{"formula": "ZrNiCuAl", "sg": "P-3m1", "case": "Hg substituting for Al (next to 6 Ni), 1 in 8", "xc": "WC", "remark": "doubtful: it includes the strain energy of another functional's geometry", "substitution energy [eV]": 1.17}
{"formula": "RuCo2CuAl4", "sg": "#123", "case": "Ni_Co center (site 1 of 2), 1 out of 8", "xc": "r2SCAN meta-GGA", "density of states within about 0.4 eV of the Fermi level [states/eV per atom]": 0.313}